Simulation summary

W6NiGa intermetallic (Pm-3), biaxial ε∥ = +1.2%, (110) plane / PBEsol+DMFT / largest paramagnetic-state d-shell local moment at long times: 0.091 Bohr magnetons / maximum instantaneous local moment of a d shell: 1.101 Bohr magnetons / quasiparticle mass renormalisation: 1.099
IrNi5 intermetallic (C2/m), +1.6% [001] uniaxial strain / PBEsol+DMFT / largest paramagnetic-state d-shell local moment at long times: 0.267 Bohr magnetons / maximum instantaneous local moment of a d shell: 1.058 Bohr magnetons / quasiparticle mass renormalisation: 1.692
W3Ta2MoAl2 (Pm) / PBEsol+DMFT / largest paramagnetic-state d-shell local moment at long times: 0.068 Bohr magnetons / maximum instantaneous local moment of a d shell: 1.739 Bohr magnetons / quasiparticle mass renormalisation: 1.016
WMnGaC (P-6m2) / PBEsol+DMFT / largest paramagnetic-state d-shell local moment at long times: 1.051 Bohr magnetons / maximum instantaneous local moment of a d shell: 2.184 Bohr magnetons / quasiparticle mass renormalisation: 2.163
gold nickel silicide Au3Ni4Si (P4/mmm), 9 GPa / PBEsol+DMFT / largest paramagnetic-state d-shell local moment at long times: 0.334 Bohr magnetons / maximum instantaneous local moment of a d shell: 1.004 Bohr magnetons / quasiparticle mass renormalisation: 1.922
VFeCoGa (F-43m), +1.6% uniaxial strain along [001] / PBEsol+DMFT / largest paramagnetic-state d-shell local moment at long times: 0.548 Bohr magnetons / maximum instantaneous local moment of a d shell: 1.778 Bohr magnetons / quasiparticle mass renormalisation: 1.775
yttrium ruthenium tin germanide Y3RuSn3Ge2 (P-62m), +1.5% [1-100] uniaxial strain / PBEsol+DMFT / largest paramagnetic-state d-shell local moment at long times: 0.071 Bohr magnetons / maximum instantaneous local moment of a d shell: 1.434 Bohr magnetons / quasiparticle mass renormalisation: 1.028
Pd3Co intermetallic (P6_3/mmc), biaxial ε∥ = +1.5%, (0001) plane / PBEsol+DMFT / largest paramagnetic-state d-shell local moment at long times: 1.892 Bohr magnetons / maximum instantaneous local moment of a d shell: 2.027 Bohr magnetons